amorphous SiO2 of low density, one triplet O2 molecule, at one cell's bottleneck, centred 3.19 Å from the nearest atom of the undisturbed glass, closest contact O to O 3.19 Å by r2SCAN+rVV10 (remark: not checked against measurements; the glass is a bond-switching model; the search can miss sites where the gas takes an electron or reacts; what the saddle joins is unconfirmed; the top is approximate, as no saddle converged) → barrier to permeation (highest point of the easiest path through the glass, relative to the free gas) -0.16 eV, barrier to diffusion (highest point of the easiest path through the glass, relative to the lowest site) 0.11 eV, zero-point correction to the barrier to permeation 0.01 eV
Si27C18O45H54 model of porous organosilicate glass (SiCOH) with two methyls for every three silicon atoms, one HF molecule, bottleneck of one cell, d(center–nearest atom) = 2.18 Å in the unperturbed host, guest–host d_min = 2.25 Å for H···H by rev-vdW-DF2 on r2SCAN+rVV10 geometries (remark: not checked against measurements; the glass is a bond-switching model; a lower path may be missing) → barrier to permeation (highest point of the easiest path through the glass, relative to the free gas) -0.19 eV, barrier to diffusion (highest point of the easiest path through the glass, relative to the lowest site) 0.29 eV